Calculated properties

According to r²SCAN, an O atom (bonded to 2 In and 1 Ga; to 2 In, 1 Ga and 1 Zn without the defect; 2.57 Å from the defect) at an O vacancy (charge 0; the missing O was bonded to 2 In, 1 Ga and 1 Zn; nearest metals Ga at 1.6 Å, Zn at 1.7 Å, In at 2.5 Å, In at 3.2 Å and Ga at 3.8 Å) in low-density a-InGaZnO$_4$ (ρ = 5.24 g/cm³) (remark: such values missed their lab check; a learned potential made the glass) has a C_Q(¹⁷O) of 3.92 MHz and a quadrupolar asymmetry parameter η$_Q$ of 0.15.